Calculated properties

* monoclinic Ag2HfBr4Cl2 [No. 12]: PET-OMAD-S+D3(BJ) (machine-learned potential) shear modulus (Hill average) 6.79 GPa, Young's modulus (Hill average) 18.59 GPa, highest zone-centre vibration of the computed cell 287.7 cm⁻¹, energy of mixing from Ag2HfCl6 and Ag2HfBr6 in the P-31m structure -3.041 meV/atom, Poisson's ratio (Hill average) 0.368
* tetragonal cobalt diantimonide [No. 140]: HSEsol (remark: without LO-TO splitting) highest zone-center phonon 175 cm⁻¹
* monoclinic ordered As2Se1.5Te1.5 [No. 8], under biaxial strain of -3% in the (100) plane: rVV10 (remark: without LO-TO splitting) highest zone-center phonon 223 cm⁻¹
* rhombohedral CdHg2Zn2Te5 [No. 160]: r2SCAN (remark: without LO-TO splitting) highest zone-center phonon 182 cm⁻¹